DFT results

compound	symmetry	system	method	result
Pt7Pb	Fm-3m	+1% biaxial strain in the (110) plane	r2SCAN meta-GGA	cell volume per atom 16.4 A^3/atom
YCr₂AlO₆ (yttrium chromium aluminum oxide)	R3, no. 146	-	DFT (PBEsol)	c44 106.7 GPa; largest local magnetic moment (spin contribution) 2.517 μ_B; isotropic Poisson ratio (VRH) 0.304; longitudinal sound speed in the polycrystalline material 7.949 km s⁻¹; speed of sound (shear waves, polycrystal) 4.216 km s⁻¹; θD from elastic constants 646.0 K
Au₅Al₃ intermetallic	Cmmm, no. 65	-	r2SCAN meta-GGA	formation energy per atom -0.24 eV atom⁻¹
Cr₂ZrS₄ (chromium zirconium sulfide)	C2/m, no. 12	ferromagnetically ordered	DFT (PBEsol)	DOS within ~0.4 eV of EF 0.493 states/eV per atom; spin polarization ratio near the Fermi energy 4.59 %; largest local magnetic moment (spin contribution) 2.708 μ_B
Sn₄Se₃Te	Cmmm, no. 65	+1.2% equibiaxial strain in (010)	PET-OMat-S (machine-learned potential)	energy difference ΔE with respect to the unstrained lattice 3.070 meV per atom; mean in-plane stress σ∥ (positive = tensile) 1.367 GPa
Cu5In4	I4/mmm	-	PET-MAD-S 1.6 (machine-learned potential)	formation energy per atom 0.07 eV atom⁻¹
Sb3Te4	R-3m	at 4.5 GPa	r2SCAN+D3(BJ)	cell parameter a 4.343 Å; length of lattice vector c 37.57 Å; mass per unit volume 7.107 g cm⁻³; mean nearest-neighbor separation 3.003 Å; distance from tellurium to the closest atom in its first coordination shell 2.975 Å; longest Te bond length in the first coordination shell 3.112 Å
Ti₆MnCo intermetallic	Cmmm, no. 65	-	PET-MAD-S 1.6 (machine-learned potential)	cell volume per atom 15.1 A^3/atom